Calculated properties

We ran a collision-limit estimate on ωB97M-V//PBE0-D3(BJ) on the gas-phase reaction SnCl3(OiPr) → SnCl2(OiPr) + Cl (remark: not checked against measurements) and found that its log₁₀ of the upper-bound high-pressure-limit rate coefficient in s⁻¹ at 200 °C is -21.8, its log₁₀ of the upper-bound high-pressure-limit rate coefficient in s⁻¹ at 300 °C is -15.0 and its log₁₀ of the upper-bound high-pressure-limit rate coefficient in s⁻¹ at 400 °C is -10.2. When the reaction SiMe(NMe2)3 → C7H20N3Si* + H* (by C-H scission; SiMe(NMe2)3 = tris(dimethylamino)(methyl)silane) on bare W(110) (1.13 nm² cell) is calculated with RPBE//r2SCAN+rVV10 (remark: not checked against measurements), the reaction energy before product desorption, relative to the separated reactants, with the surface annealed is 0.14 eV.